Simulation summary

[PET-OMat-S (machine-learned potential)] Au16Fe2Ti9 (space group I4/mmm), dopants on nearby sites: pair interaction energy (negative = attractive) = 0.292 eV
[HSE06] Pb19S15Se6Sn2 (space group P1), dopants on nearby sites (remark: doubtful: it includes the strain energy of another functional's geometry): pair interaction energy (negative = attractive) = -0.042 eV